Simulation summary

Crystal; Space group; Method; Result
NbMo; Cmmm; r2SCAN meta-GGA; "mean Bader basin volume (Nb) 15.6 Å³; mean Bader basin volume (Mo) 17.8 Å³"
orthorhombic ScTeS; Cmcm; r2SCAN+rVV10; "mean Bader basin volume (Sc) 10.9 Å³; mean Bader basin volume (Te) 35.3 Å³; mean Bader basin volume (S) 28.6 Å³"
orthorhombic RbAgZnTe2; Cmme; r2SCAN+rVV10; "mean Bader basin volume (Rb) 31.3 Å³; mean Bader basin volume (Ag) 26.4 Å³; mean Bader basin volume (Zn) 16.0 Å³; mean Bader basin volume (Te) 44.4 Å³"
ThPo2Cl2; C2/m; r2SCAN+rVV10; "mean Bader basin volume (Th) 21.9 Å³; mean Bader basin volume (Po) 41.7 Å³; mean Bader basin volume (Cl) 31.2 Å³"